Computed values

At the r2SCAN+U level, BaCu(SeO3)2 (Pmn21, #31) shows an E_f of -1.5 eV/atom. According to r2SCAN meta-GGA, Zr6FeSi2 (P-62m, #189) has an E_f of -0.5 eV/atom. According to r2SCAN+U+rVV10, MnH2Br4 (P-1, #2) has an E_f of -0.7 eV/atom. According to r2SCAN meta-GGA, Ca3LaSi8 (P-4m2, #115) has an E_f of -0.5 eV/atom. According to r2SCAN+U, Rb2CrCl2F4 (I4/mmm, #139) has an E_f of -2.5 eV/atom. According to r2SCAN meta-GGA, RbKC2 (Pnma) has an E_f of 0.2 eV/atom. According to r2SCAN meta-GGA, BaRhO3 (P63/mmc, #194) has an E_f of -1.9 eV/atom. At the r2SCAN meta-GGA level, TlBiCdF6 (P-31c, #163) shows an E_f of -2.3 eV/atom. At the r2SCAN meta-GGA level, W2Rh2Pt (C2/c) shows an E_f of -0.2 eV/atom. According to r2SCAN+rVV10, RbIBr4 (C2/c) has an E_f of -0.7 eV/atom. According to r2SCAN+rVV10, NaCu2TeCl8 (P-1, #2) has an E_f of -1.0 eV/atom. At the r2SCAN+rVV10 level, K2CdZnAs2 (Ibam, #72) shows an E_f of -0.6 eV/atom. At the r2SCAN meta-GGA level, Ca2Pd4CuSb3 (P-4m2, #115) shows an E_f of -0.7 eV/atom. At the r2SCAN meta-GGA level, YSc3Mg4 (P4/mmm, #123) shows an E_f of -0.1 eV/atom. According to r2SCAN meta-GGA, Sc3MgFe8 (R3m, #160) has an E_f of -0.1 eV/atom. At the r2SCAN meta-GGA level, AgAu3Zn4 (R-3m, #166) shows an E_f of -0.2 eV/atom. According to r2SCAN meta-GGA, K2Sc2HfS6 (C2/m) has an E_f of -2.0 eV/atom. According to r2SCAN meta-GGA, Mg3Ni2RhIn3 (P-62m, #189) has an E_f of -0.2 eV/atom. At the r2SCAN+U level, LiWP2O7 (P21, #4) shows an E_f of -2.4 eV/atom. According to r2SCAN+rVV10, Rb2Cu2PuSe4 (C2/m, #12) has an E_f of -1.2 eV/atom. At the r2SCAN+U level, CsLiNpCl6 (P-31c) shows an E_f of -2.2 eV/atom. At the r2SCAN meta-GGA level, Rb2NpNbO6 (Fm-3m, #225) shows an E_f of -2.8 eV/atom. At the r2SCAN meta-GGA level, CuScSn2S5 (Cmc21, #36) shows an E_f of -0.9 eV/atom. According to r2SCAN+U, BaAgFeF7 (Cc, #9) has an E_f of -2.7 eV/atom. According to r2SCAN+rVV10, AgAmBr6 (C2/m, #12) has an E_f of -0.9 eV/atom. According to r2SCAN meta-GGA, Ba2Zn3Ge (Fmmm, #69) has an E_f of -0.4 eV/atom. At the r2SCAN+rVV10 level, SmDyS2I2 (Pmm2, #25) shows an E_f of -2.1 eV/atom. At the r2SCAN+U level, Li4MnHfO6 (C2) shows an E_f of -2.6 eV/atom. At the r2SCAN meta-GGA level, Pd2Pt2Au3 (C2/m) shows an E_f of 0.0 eV/atom. According to r2SCAN meta-GGA, FePdCu (C2/m, #12) has an E_f of 0.0 eV/atom. According to r2SCAN+rVV10, Na2HoYSe4 (P2/m, #10) has an E_f of -2.0 eV/atom. At the r2SCAN meta-GGA level, Mn5Ni8Sn3 (R-3m, #166) shows an E_f of -0.2 eV/atom.